Q: What does HSE06 on r2SCAN geometries give for an O atom (bonded to 2 In and 2 Zn at 2.00 to 2.15 Å) in low-density a-InGaZnO₄ (ρ = 4.75 g/cm³) (non-defective cell, melt-quench realization 6) (remark: such values missed their lab check; a learned potential made the glass)?
A: The ¹⁷O NMR quadrupolar coupling parameter C_Q is -2.87 MHz.

Q: What does r2SCAN give for an O atom (bonded to 3 In; 3.15 Å from the defect) at an O vacancy (charge 0; the missing O was bonded to 4 In; nearest metals In at 2.1 Å, In at 2.2 Å, In at 2.6 Å, In at 2.7 Å and Zn at 3.3 Å) in amorphous In-Zn oxide (In:Zn = 5:1) (remark: such values missed their lab check; a learned potential made the glass; the structure isn't a minimum in HSE06)?
A: The ¹⁷O NMR quadrupolar coupling parameter C_Q is 6.24 MHz and the quadrupole asymmetry parameter η is 0.57.

Task: estimate the LAK on r2SCAN geometries result for an O atom (bonded to 1 In and 3 Zn at 1.96 to 2.10 Å) in amorphous In-Zn mixed oxide with a molar In-to-Zn ratio of 1:3 (non-defective cell, melt-quench realization 3) (remark: such values missed their lab check; a learned potential made the glass).
Answer: ¹⁷O NMR quadrupolar coupling parameter C_Q 1.44 MHz

Q: What does LAK on r2SCAN geometries give for an O atom (bonded to 2 In and 2 Zn; to 1 In and 2 Zn without the defect; 2.80 Å from the defect) at interstitial H (charge -1; as H on metal; nearest metals In at 1.8 Å, Zn at 2.2 Å, Zn at 2.5 Å, Zn at 3.2 Å and In at 3.3 Å) in amorphous In-Ga-Zn oxide (In:Ga:Zn = 5:1:6) (remark: such values missed their lab check; a learned potential made the glass; usually not the lowest form at this charge)?
A: The ¹⁷O NMR quadrupolar coupling parameter C_Q is 2.71 MHz.

Q: What does HSE06 on r2SCAN geometries give for an O atom (bonded to 2 In, 1 Ga and 1 Zn; 3.97 Å from the defect) at an O vacancy (charge 0; the missing O was bonded to 1 In and 2 Ga; nearest metals Ga at 1.6 Å, In at 1.7 Å, Ga at 2.4 Å, Zn at 2.6 Å and In at 3.4 Å) in In-Ga-Zn oxide (amorphous, 3:1:1 metal atomic ratio) (remark: such values missed their lab check; a learned potential made the glass; the sign means little, as η is near 1)?
A: The ¹⁷O NMR quadrupolar coupling parameter C_Q is -3.46 MHz.

Task: estimate the HSE06 on r2SCAN geometries result for an O atom (bonded to 4 In; 3.52 Å from the defect) at interstitial H (charge -1; as H on metal; nearest metals In at 1.9 Å, In at 2.1 Å, In at 3.6 Å, In at 3.7 Å and In at 3.8 Å) in amorphous In-Zn mixed oxide with a molar In-to-Zn ratio of 2:1 (remark: such values missed their lab check; a learned potential made the glass; usually not the lowest form at this charge).
Answer: ¹⁷O NMR quadrupolar coupling parameter C_Q 1.24 MHz

Q: What does LAK on r2SCAN geometries give for an O atom (bonded to 2 In and 1 Zn; 2.55 Å from the defect) at interstitial H (charge -1; as a hydroxyl; nearest metals Zn at 2.5 Å, Zn at 2.5 Å, Zn at 2.5 Å, Ga at 3.2 Å and Ga at 3.2 Å) in In-Ga-Zn oxide (amorphous, 1:2:1 metal atomic ratio) (remark: such values missed their lab check; a learned potential made the glass; metals trap two of the electrons, and in HSE06 such forms are almost never as stable as charge +1; includes a lasting rearrangement of the glass)?
A: The ¹⁷O NMR quadrupolar coupling parameter C_Q is 5.22 MHz.

Q: What does LAK on r2SCAN geometries give for an O atom (bonded to 1 In, 1 Ga and 1 Zn; 3.18 Å from the defect) at interstitial H (charge +1; as a hydroxyl; nearest metals Ga at 2.3 Å, Zn at 2.4 Å, Ga at 2.8 Å, In at 3.1 Å and Zn at 3.2 Å) in In-Ga-Zn oxide (amorphous, 4:2:3 metal atomic ratio) (remark: such values missed their lab check; a learned potential made the glass)?
A: The ¹⁷O NMR quadrupolar coupling parameter C_Q is 4.12 MHz.

Q: What does r2SCAN give for an O atom (bonded to 2 In and 1 Ga; 2.71 Å from the defect) at an O vacancy holding two H (charge +2; as one H on metal and a hydroxyl; the missing O was bonded to 3 In; nearest metals In at 1.9 Å, In at 2.1 Å, In at 2.3 Å, In at 3.1 Å and Ga at 3.3 Å) in In-Ga-Zn oxide (amorphous, 2:1:1 metal atomic ratio) (remark: such values missed their lab check; a learned potential made the glass)?
A: The ¹⁷O NMR quadrupolar coupling parameter C_Q is 4.62 MHz and the quadrupole asymmetry parameter η is 0.72.

Task: estimate the r2SCAN result for an O atom (bonded to 1 In, 1 Ga and 2 Zn; 3.51 Å from the defect) at interstitial H (charge +1; as a hydroxyl; nearest metals Zn at 2.4 Å, Zn at 2.6 Å, Zn at 2.9 Å, In at 2.9 Å and In at 3.4 Å) in amorphous In-Ga-Zn oxide (In:Ga:Zn = 1:1:2) (remark: such values missed their lab check; a learned potential made the glass).
Answer: ¹⁷O NMR quadrupolar coupling parameter C_Q 2.72 MHz and quadrupole asymmetry parameter η 0.58

Task: estimate the HSE06 on r2SCAN geometries result for an O atom (bonded to 3 In and 1 Ga; 3.89 Å from the defect) at interstitial H (charge -1; as H on metal; nearest metals In at 1.9 Å, In at 1.9 Å, Zn at 2.7 Å, In at 3.2 Å and In at 3.3 Å) in amorphous In-Ga-Zn oxide (In:Ga:Zn = 3:2:1) (remark: such values missed their lab check; a learned potential made the glass; usually not the lowest form at this charge).
Answer: ¹⁷O NMR quadrupolar coupling parameter C_Q -1.49 MHz

Q: What does r2SCAN give for an O atom (bonded to 4 Zn; 3.91 Å from the defect) at interstitial H (charge +1; as a hydroxyl; nearest metals Zn at 2.4 Å, Zn at 2.4 Å, Zn at 2.6 Å, Zn at 2.7 Å and Zn at 2.7 Å) in amorphous In-Zn oxide (In:Zn = 1:5) (remark: such values missed their lab check; a learned potential made the glass)?
A: The ¹⁷O NMR quadrupolar coupling parameter C_Q is 0.96 MHz and the quadrupole asymmetry parameter η is 0.34.

Q: What does HSE06 on r2SCAN geometries give for an O atom (bonded to 3 In and 1 Ga; 3.38 Å from the defect) at an O vacancy holding one H (charge -1; as H on metal; the missing O was bonded to 2 In, 1 Ga and 1 Zn; nearest metals Zn at 1.9 Å, Ga at 2.0 Å, In at 2.1 Å, In at 2.4 Å and Ga at 3.4 Å) in In-Ga-Zn oxide (amorphous, 3:1:2 metal atomic ratio) (remark: such values missed their lab check; a learned potential made the glass; it may ionize in a larger cell; metals trap two of the electrons, and in HSE06 such forms are almost never as stable as charge +1)?
A: The ¹⁷O NMR quadrupolar coupling parameter C_Q is -3.00 MHz.

Task: estimate the LAK on r2SCAN geometries result for an O atom (bonded to 2 In and 2 Zn; 2.92 Å from the defect) at an O vacancy (charge 0; the missing O was bonded to 2 In and 2 Zn; nearest metals Zn at 1.6 Å, In at 1.7 Å, In at 2.4 Å, Zn at 2.4 Å and Zn at 3.7 Å) in amorphous In-Ga-Zn oxide (In:Ga:Zn = 2:1:3) (remark: such values missed their lab check; a learned potential made the glass).
Answer: ¹⁷O NMR quadrupolar coupling parameter C_Q -3.12 MHz

Task: estimate the LAK on r2SCAN geometries result for an O atom (bonded to 2 In and 1 Zn; 2.95 Å from the defect) at an O vacancy holding one H (charge +1; as H on metal; the missing O was bonded to 3 In and 1 Zn; nearest metals Zn at 2.1 Å, In at 2.1 Å, In at 2.6 Å, In at 3.1 Å and In at 3.2 Å) in amorphous In-Zn mixed oxide with a molar In-to-Zn ratio of 1:2 (remark: such values missed their lab check; a learned potential made the glass).
Answer: ¹⁷O NMR quadrupolar coupling parameter C_Q -3.19 MHz

Task: estimate the r2SCAN result for an O atom (bonded to 1 Ga and 3 Zn; 3.31 Å from the defect) at an O vacancy holding one H (charge +1; as H on metal; the missing O was bonded to 2 In and 2 Zn; nearest metals Zn at 1.8 Å, Zn at 1.9 Å, In at 2.2 Å, In at 2.6 Å and Ga at 3.4 Å) in In-Ga-Zn oxide (amorphous, 2:1:2 metal atomic ratio) (remark: such values missed their lab check; a learned potential made the glass).
Answer: ¹⁷O NMR quadrupolar coupling parameter C_Q -1.86 MHz and quadrupole asymmetry parameter η 0.32